Simulation summary

CaHg2Sb2 (space group I41/amd, tetragonal)
functional: r²SCAN
net spin moment: 0.00 Bohr magnetons per atom

MgCu2Sn (space group P63/mmc, hexagonal), spin-orbit: if heavy
functional: the Boltzmann equation for a metal (r2SCAN, scaled by Ziman's formula, with PBEsol's spin-orbit correction)
ρph(77 K) from Ziman's formula (r2SCAN, with any SOC correction): 2.50 μΩ-cm

MnCo2Al3 (space group P-3m1, trigonal)
functional: r²SCAN
bulk modulus: 157 GPa

Ag3Ge2Si3P6 (space group I-43m), (332) surface
functional: r2SCAN+rVV10
remark: may be polar
specific surface energy: 1.24 J m-2

MgAl2Te4(101) (space group I-4, tetragonal)
functional: r²SCAN
remark: may be polar
specific surface energy: 0.41 J m-2

SbBrF2 (space group P21/c, monoclinic)
functional: HSE06
computed smallest direct band-gap energy Eg,dir: 5.06 eV
computed E_gap with SO coupling: 4.81 eV

MoO3 (space group P21)
functional: r²SCAN
calculated density: 4.45 g/cm³
energy of cohesion: 5.61 eV per atom
lab value: MoO3 (molybdite, orthorhombic, Pnma): density = 4.692 g/cm³ (294 K); MoO3 (rhombic, Pnma): cohesive energy = 5.5367 eV per atom (0 K)

Li5C18As (space group P-6m2, hexagonal)
functional: r²SCAN
net spin moment: 0.00 Bohr magnetons per atom

Ag2NiV2O7 (space group C2/c, monoclinic)
functional: r2SCAN+U
calculated density: 5.22 g/cm³
energy relative to competing phases: 46 meV atom⁻¹

Mg2AlB4O (space group P-3m1, trigonal)
functional: r²SCAN
calculated density: 3.11 g/cm³
energy relative to competing phases: 17 meV atom⁻¹
energy of cohesion: 5.19 eV per atom
total density of states (TDOS) at EF: 0.07 per eV per atom

BN (space group P-6m2), carriers: holes
functional: PBEsol, with HSE06's band energies
mobility of holes along the most favourable axis, computed using full matrix elements: 220 cm² V⁻¹ s⁻¹
basal-plane hole mobility (tetragonal, trigonal or hexagonal crystal): 220 cm² V⁻¹ s⁻¹
c-axis hole mobility (tetragonal, trigonal or hexagonal crystal): 6 cm² V⁻¹ s⁻¹
p-type weighted mobility μp(md*/m0)^(3/2): 2200 cm² V⁻¹ s⁻¹
hole transport lifetime τtr: 140 fs
absolute value of the Seebeck coefficient S at p = 10¹⁸ cm⁻³ (p-type, same model): 670 μV/K

Li4Cu2TaVS8 (space group P-4m2, tetragonal), temperature: 300
functional: Boltzmann equation in r2SCAN
directionally averaged lattice thermal conductivity κL at room temperature from the r2SCAN phonon BTE: 4.19 W/(m·K)
smallest principal value of the lattice thermal conductivity tensor at room temperature calculated with the r²SCAN functional: 2.45 W/(m·K)
lattice thermal conductivity anisotropy κ_max/κ_min at room temperature (r2SCAN): 3.1
r2SCAN average phonon linewidth-to-frequency ratio at room temperature: 4.3 %
r2SCAN BTE coherent share of κ_lat at room temperature: 3.31 %

ZrTi2Nb2In (space group P4mm, tetragonal)
functional: r²SCAN
maximum on-site magnetic moment: 0.87 Bohr magnetons
μ_0M_s: 0.00 T
abs(P(EF)): 0.00 %
energy change from FM to the most stable non-FM ordering: -28 meV per magnetic atom

Sc2Ti3Sn3 (space group P63/mcm, hexagonal)
functional: r²SCAN
formation energy per atom: -0.41 eV per atom

Gd2CoIrB4 (space group P21/m), temperature: 300
functional: r2SCAN+rVV10
remark: without scattering by spins
lattice contribution to the thermal conductivity at room temperature, maximized over direction (Boltzmann equation, r2SCAN functional): 19.50 W/(m·K)
direction-averaged phonon thermal conductivity of the isotopically pure crystal at room temperature from the Boltzmann transport equation with r2SCAN: 18.22 W/(m·K)
BTE-calculated LTC along the a axis at room temperature using r2SCAN: 14.70 W/(m·K)
b-axis κl at room temperature obtained by solving the BTE with the r²SCAN functional: 19.50 W/(m·K)
lattice thermal conductivity κL in the c direction at room temperature from the phonon BTE with the r2SCAN functional: 17.36 W/(m·K)

CsCu2AsO4 (space group I-42d, tetragonal)
functional: r2SCAN+U
bulk modulus: 13 GPa